First-principles data

crystal & case & functional & quadrupole coupling eQVzz/h of ⁶⁹Ga [MHz] & net spin on the atom (in its Voronoi cell) [electrons] \\
\hline
wurtzite GaN & Sc$_{\mathrm{Ga}}$–Fe$_{\mathrm{Ga}}$, charge 0, spin 5/2, about C1 symmetry, nucleus: Ga with 4 N at 1.94 to 1.96 Å, 3.2 Å from the atom with the most spin & PBEsol on HSE06 geometries & -5.28 & 0.015 \\